Calculated properties

Au₂Sr₄N (I4/mmm); DFT (PBEsol); E_f: -0.60 eV/atom
Lu3ScGe4 (Cm); DFT (r2SCAN); E_f: -0.89 eV/atom
Cu₄Pt₅Mo (P4/mmm); vdW-DF2 (remark: doubtful: it includes the strain energy of another functional's geometry); E_f: -0.05 eV/atom
BaIr4In6 (I-42m); DFT (PBEsol); E_f: -0.19 eV/atom
Cr₄N (Fdd2); DFT (PBEsol); E_f: -0.22 eV/atom
NiCoZrHf (Amm2); vdW-DF2 (remark: doubtful: it includes the strain energy of another functional's geometry); E_f: -0.41 eV/atom
Pb₃SnZn₂Rh₈Fe₂ (I4/mmm); BEEF-vdW (remark: doubtful: it includes the strain energy of another functional's geometry); E_f: -0.10 eV/atom
ZrTi3Ni4Ge4 (P-43m); RPA@r²SCAN; E_f: -0.70 eV/atom
Pd₁₂Ti₃Zr (P3̄m1); rev-vdW-DF2 (remark: doubtful: it includes the strain energy of another functional's geometry); E_f: -0.70 eV/atom
InCu₅ (P6̄2m); DFT (r2SCAN); E_f: 0.01 eV/atom
Ta4PtNi (P4/mcc); DFT (r2SCAN); E_f: -0.34 eV/atom
In₄AuAgYb₂ (Amm2); DFT (r2SCAN) (remark: doubtful: two programs disagree under PBEsol); E_f: -0.53 eV/atom
MnFeCo2As2 (Pmc21); r²SCAN+rVV10 (remark: doubtful: it includes the strain energy of another functional's geometry); E_f: -0.22 eV/atom
VIn2Ga2 (Fmmm); DFT (PBEsol); E_f: 0.02 eV/atom
GaCdPd₆ (P6̄m2); DFT (r2SCAN); E_f: -0.35 eV/atom
Ge₂SeTe (R3m); vdW-DF-cx (remark: doubtful: it includes the strain energy of another functional's geometry); E_f: -0.16 eV/atom
Au₄Lu (I4/m); BEEF-vdW (remark: doubtful: it includes the strain energy of another functional's geometry); E_f: -0.52 eV/atom
Ti₂Sr₂AsSbOF₂ (I4mm); SevenNet-0 (machine-learned potential); E_f: -2.33 eV/atom
CrLiSe₂ (R3̄m); SevenNet-l3i5 (machine-learned potential); E_f: -0.84 eV/atom
NiCoMn₂Ba₂P₄ (C222); SOGGA11; E_f: -0.95 eV/atom
CdMg₃AsSe₂I (P1); hybrid DFT (HSE06); E_f: -0.98 eV/atom
PdRu₅Zr₆ (Immm); PET-MAD-S 1.6 (machine-learned potential); E_f: -0.71 eV/atom
Al₃CuNi₄ (P4/mmm); DFT (PBEsol); E_f: -0.52 eV/atom
Cd₂Mg₂S₃Se (Pmmm); r²SCAN+D4; E_f: -1.18 eV/atom